Calculated properties

RPBE//r2SCAN+rVV10 predicts that the etch step *ZrF4 + HF(g) → *ZrF4-F + H (on 1 O) (HF splitting its H-F bond) on fluorinated monoclinic ZrO2(-111), with 18.0 F per nm² (at a site with one Zr that starts bonded to O at 1.97, O at 1.99, O at 2.24, F at 2.02, F at 2.07, F at 2.16 and F at 2.36 Å, 1.33 nm² cell) (remark: not checked against measurements; the surface is metastable, as it has a lower form) has a ΔE‡ relative to the adsorbed reactants of 1.29 eV and a saddle-point energy relative to the separated-reactant asymptote of 1.28 eV.

r2SCAN+rVV10 predicts that a surface Si atom (bonded to 3 Si, and to C of the adsorbate; 0.2 Å below the adsorbate-free surface's top heavy atom) beside reacted AlMe3 (split into C2H6Al (on Si) and CH3 (on Si)) on p(2×2) asymmetric-dimer reconstruction of clean Si(100) (coverage 0.85 per nm²) (remark: other products may be lower) has a d_min(Si–Si) of 2.37 Å, a length of the longest silicon–silicon bond of 2.41 Å and a substrate–adsorbate bond distance d(Si–C) of 1.88 Å.

transition-state theory on optB88-vdW//r2SCAN+rVV10 predicts that aniline adsorbed on clean Co(0001) (0.84 nm² cell) (remark: not checked against measurements) has an Arrhenius parameter Ea of molecular desorption at 250 °C of 1.60 eV, a log10 of the molecular desorption rate constant in s⁻¹ at 150 °C of -0.4, a log10 of the molecular desorption rate constant in s⁻¹ at 250 °C of 3.3, a log10 of the molecular desorption rate constant in s⁻¹ at 350 °C of 5.8 and a log10 of the molecular desorption rate constant in s⁻¹ at 450 °C of 7.5.

r2SCAN+rVV10 predicts that N_O at the 180° (11-20) DW in R3c-LiNbO3 (the Y wall, charge -1, defect at (0.625, 0.875, 0.25) of the non-polar parent's rhombohedral cell, one defect per 82 Å² of wall) (remark: not checked against measurements; uncorrected for its images' field, which can attract the wall) has a barrier to the wall stepping through the defect in the more favorable direction of 0.137 eV, a harder-direction activation barrier for a domain-wall step across the defect of 0.249 eV, an overall migration barrier of the domain wall past the defect in the easier direction of 0.221 eV and an overall migration barrier of the domain wall past the defect in the harder direction of 0.254 eV.